Calculated properties

Cu2Ta4O11 [P21/c]
functional: Boltzmann equation in r²SCAN+U
relative contribution of phonon coherences to the lattice thermal conductivity at 300 K (BTE, r2SCAN+U): 45.59 %
mean fractional phonon linewidth ⟨Γ/ω⟩ at T = 300 K from r²SCAN+U: 4.2 %
average lattice thermal conductivity at 300 K (r2SCAN+U): 1.64 W/m·K

Cu2WTe4 [I-42m], temperature: 300
functional: r²SCAN+rVV10
lattice thermal conductivity along the c axis at 300 K (BTE, r2SCAN): 1.34 W/m·K

GaP3N6 [P1]
functional: r²SCAN, from the elastic constants
polycrystalline P-wave velocity VP: 8.95 km s⁻¹
shear-wave speed in the polycrystal: 5.40 km s⁻¹
θD from the elastic constants Cij: 790 K

NaFeS2 [C2/c]
functional: r²SCAN
B0: 23 GPa

LiSrO [P4/nmm], (112)-oriented surface
functional: r²SCAN
remark: perhaps lowered by a distortion
γ_surf: 0.55 J m⁻²

InAl4Sb5 [I-4], carriers: electrons
functional: PBEsol, with HSE06's band energies
remark: not converged
basal-plane electron mobility (tetragonal, trigonal or hexagonal crystal): 330 cm2/V·s

Zn9Ga4Te11 [Cm], gap: HSE06, wavelength: 589, thickness: 500
functional: r²SCAN with independent particles and HSE06's gap, at long wavelengths
static refractive index in the independent-particle approximation: 2.95
zero-frequency birefringence at the independent-particle level: 0.025

HfSnO4 [P2/c], temperature: 300, grain: 20
functional: r²SCAN
lattice thermal conductivity along the c axis at 300 K (BTE, r2SCAN): 18.86 W/m·K

BaCa2Ge3O9 [P-1]
functional: r²SCAN
ρ_calc: 4.47 g/cm3
formation energy ΔEcp relative to the most competing phases: -9 meV/atom
atomisation energy per atom: 5.40 eV/atom

YB2C2 [P4/mbm], (112)-oriented surface
functional: r²SCAN
workfunction: 2.59 eV

MgBe4Se5 [I-4]
functional: HSE06
calculated smallest valence-to-conduction band separation at the same k-point: 4.07 eV
calculated Eg (with SOC): 3.48 eV

TaVO4 [Cmmm]
functional: r²SCAN+U
B0: 227 GPa

tantalum pentoxide [C2]
functional: HSE06
magnetic moment: 0.00 μB/atom

Fe7Ni8Ga [I4/mmm]
functional: r²SCAN
magnetic moment: 1.57 μB/atom

InSnSb9 [R3m]
functional: r²SCAN+rVV10
B0: 41 GPa

SiS2F12 [P-3]
functional: r²SCAN+rVV10
calculated band gap Eg: 5.82 eV

CaTa3ON5 [Ama2]
functional: HSE06
magnetic moment: 0.00 μB/atom

nickel metavanadate [R3]
functional: r²SCAN+U
formation energy per atom: -2.02 eV/atom

LiCa2SbO [P4/mmm]
functional: HSE06
electron complexity factor (HSE06): 1.3
HSE06 electron effective mass along the lightest direction: 0.10 mₑ
HSE06 conduction-band effective mass in the heavy-mass direction: 0.40 mₑ
min[E_CB2(k) − E_CB1(k)] for k near the CBM (HSE06): 1.34 eV
assured HSE06 conduction-band complexity factor: 1.3
assured conduction-band density of states effective mass at the HSE06 level: 0.23 mₑ

Y2TiO5 [Pnma], temperature: 300
functional: Boltzmann equation in PET-MAD, on a structure that the potential relaxed and DFT didn't
directionally averaged lattice contribution to the thermal conductivity at 300 K (MLFF + BTE): 7.42 W/m·K
MLIP-BTE lattice thermal conductivity κL in the best-conducting direction at 300 K: 10.91 W/m·K
min. principal κL (300 K, BTE, MLIP): 5.03 W/m·K
ratio of largest to smallest principal lattice thermal conductivity at 300 K from the phonon Boltzmann equation with a machine-learnt potential: 2.17
κL,avg (300 K, isotopically pure, BTE, MLIP): 7.43 W/m·K
mean ratio of phonon linewidth to phonon frequency at 300 K from the Boltzmann equation with MLIP force constants: 1.98 %

InSn2As2 [R-3m]
functional: r²SCAN
rms Fermi velocity: 9.38 10⁵ m/s
unscreened plasma frequency along a: 5.54 eV
plasma frequency along the b axis: 5.54 eV
Drude plasma frequency for E ∥ c: 4.09 eV

CaAs2O6 [P63/mcm], (10-12) surface
functional: r²SCAN
ionization potential: 7.46 eV

Nb3W2Mo4 [P-3m1]
functional: r²SCAN
magnetic moment: 0.00 μB/atom

K8ZnTe2Se4 [I-4]
functional: HSE06+D3
calculated smallest valence-to-conduction band separation at the same k-point: 0.99 eV
calculated Eg (with SOC): 0.77 eV
ρ_calc: 3.59 g/cm3
formation energy ΔEcp relative to the most competing phases: 78 meV/atom